compound; symmetry; case; functional; result
PbTiCl₆; R3, #146; -; HSE03; calculated energy gap 2.87 eV
TiNb₂Mo₄; Cm, #8; V_Ti×, 28-atom cell; GGA-PBEsol; DOS near E_F (about ±0.4 eV) 0.844 states/eV per atom
Al5InP3As3; Cm; (010) surface, 12.0 Å film; GGA-PBEsol; γ_surf 0.84 J/m²
Zr₆CN₅; C2/m, #12; -; PET-MAD-S 1.6 (machine-learned potential); θ_D from elastic constants 641.9 K